Calculated properties

QSGW predicts that ordered MgSe₀.₅Te₀.₅ (P3m1) (-1.5% (0001) biaxial strain, out-of-plane dimension fixed) has a calculated minimum direct energy gap of 3.747 eV.
MACE-MPA-0+D3(BJ) (machine-learned potential) predicts that YInCO (P6₃mc) has a lowest optical phonon frequency at Γ (imaginary shown as negative) of 47.66 1/cm.
DFT-PBEsol predicts that B₅P₃AsSb (R3m) (+1.8% [11̄00]/[0001] shear strain) has a strain energy of 1.545 meV atom⁻¹ and a shear stress of 2.067 GPa.
PET-OMat-S (machine-learned potential) predicts that BaFeRhP₂ (barium iron rhodium phosphide) (I4̄m2) (uniaxial strain ε = -0.5% along [001]) has a mean atomic volume of 19.2 Å³ per atom.